Calculated properties

compound; system; method; remark; anharmonic wavenumber ν̃_anh (Morse approximation) [cm^-1]
hydroxylated α-cristobalite SiO2(101) (single silanols, 4.9 OH/nm²); "band of the O-H stretch of weakly hydrogen-bonded OH bonded to Si (the lower in wavenumber of 2 such; 2 modes per cell) at the reacting site before the step O-H* + HfI4 → O-HfI3* + HI, A_cell = 1.6 nm²"; r2SCAN+rVV10; "such values missed their lab check in r2SCAN+rVV10; rough for a hydrogen-bonded group"; 3499
β-Si3N4(0001) with surface densities of 6.0 nm⁻² for NH2 and 6.0 nm⁻² for NH; band of the symmetric N-H stretch of hydrogen-bonded NH2 bonded to Si (one mode per cell) at the reacting site after the step N-H* + RuCp2 → N-Ru(C5H5)* + CpH, A_cell = 1.5 nm²; r2SCAN+rVV10; "such values missed their lab check in r2SCAN+rVV10; the product may have lower forms; rough for a hydrogen-bonded group"; 3283